Computed values

We ran r²SCAN on Li₃Cu₁₃ (Im3̄m, No. 229) and found that its bulk elastic modulus is 120 GPa.
When ZnMnS₂ (P3m1, No. 156) is calculated with r²SCAN, the bulk elastic modulus is 68 GPa.
When rock-salt BaO (Fm-3m) is calculated with r2SCAN+rVV10, the bulk elastic modulus is 79 GPa. Experimentally, it has a bulk modulus of 74.06 GPa (298 K, isothermal).
When Ca3PN (Pm-3m) is calculated with r²SCAN, the bulk elastic modulus is 69 GPa.
We ran r²SCAN on Gd3Os (Pnma) and found that its bulk elastic modulus is 62 GPa.
When Sc₄SiS₃ (I4/mmm, No. 139) is calculated with r²SCAN, the bulk elastic modulus is 97 GPa.
When Co₂₁Sn₂B₆ (Fm3̄m, No. 225) is calculated with PBEsol, the bulk elastic modulus is 242 GPa.
When Rb2ZnH4 (Pnma) is calculated with r²SCAN, the bulk elastic modulus is 17 GPa.